Q: What does SevenNet-0 (machine-learned potential) give for the (100) face of tetragonal Ga<sub>5</sub>As<sub>4</sub>Sb [I-4m2, #119] (6.1 Å slab)?
A: The surface energy per unit area is 0.49 J m-2.

Task: estimate the r2SCAN result for the (10-10) face of hexagonal In<sub>5</sub>NiY<sub>3</sub> [P-62m, #189] (12.8 Å slab).
Answer: surface energy per unit area 1.00 J m-2

Task: estimate the r²SCAN+SOC result for the (11-20) face of trigonal LaLi<sub>2</sub>NaP<sub>2</sub> [P-3m1, #164] (6.4 Å slab) (remark: doubtful: it includes the strain energy of another functional's geometry).
Answer: surface energy per unit area 1.00 J m-2

Q: What does HSE06 give for the (11-20) face of hexagonal BaKSb [P6<sub>3</sub>/mmc, #194] (11.9 Å slab)?
A: The surface energy per unit area is 0.41 J m-2.

Task: estimate the BEEF-vdW result for the (10-10) face of hexagonal ZnCaGe [P-62m, #189] (11.9 Å slab) (remark: doubtful: it includes the strain energy of another functional's geometry).
Answer: surface energy per unit area 0.96 J m-2

Q: What does PBEsol give for the (010) face of orthorhombic SnCaBa [Pnma, #62] (10.5 Å slab)?
A: The surface energy per unit area is 0.67 J m-2.

Q: What does WC give for the (11-20) surface of Mg2Cd3S3Te2 [R3m] (4.3 Å film) (remark: doubtful: it includes the strain energy of another functional's geometry)?
A: The surface energy per unit area is 0.35 J m-2.

Q: What does r²SCAN+SOC give for the (100) face of orthorhombic Zr<sub>2</sub>HfN [Cmc2<sub>1</sub>, #36] (4.8 Å slab) (remark: doubtful: it includes the strain energy of another functional's geometry)?
A: The surface energy per unit area is 2.14 J m-2.

Task: estimate the HSE06 result for the (100) face of tetragonal In<sub>3</sub>Ti [I4/mmm, #139] (4.2 Å slab) (remark: doubtful: it includes the strain energy of another functional's geometry).
Answer: surface energy per unit area 1.06 J m-2

Q: What does SevenNet-0 (machine-learned potential) give for the (10-10) face of hexagonal AlCo<sub>5</sub> [P-62m, #189] (11.2 Å slab)?
A: The surface energy per unit area is 2.23 J m-2.

Task: estimate the MACE-MPA-0 (machine-learned potential) result for the (001) face of orthorhombic AlCu<sub>2</sub> [Cmcm, #63] (6.4 Å slab).
Answer: surface energy per unit area 1.12 J m-2

Q: What does PET-MAD-S 1.6 (machine-learned potential) give for the (100) face of triclinic CsGeTaS<sub>5</sub> [P-1, #2] (13.2 Å slab)?
A: The surface energy per unit area is 0.24 J m-2.

Q: What does PBEsol give for the (11-20) face of trigonal CdAgNaSe<sub>2</sub> [P3m1, #156] (8.7 Å slab)?
A: The surface energy per unit area is 0.35 J m-2.

Task: estimate the PBEsol result for the (100) face of tetragonal Al<sub>3</sub>TiN<sub>4</sub> [I4/mmm, #139] (6.2 Å slab).
Answer: surface energy per unit area 1.54 J m-2

Q: What does PET-OMat-S (machine-learned potential) give for the (010) face of orthorhombic TiTa<sub>4</sub>C<sub>5</sub> [Immm, #71] (8.8 Å slab)?
A: The surface energy per unit area is 1.24 J m-2.

Task: estimate the r²SCAN+SOC result for the (110) face of cubic AlZnRhIr [F-43m, #216] (8.4 Å slab).
Answer: surface energy per unit area 2.21 J m-2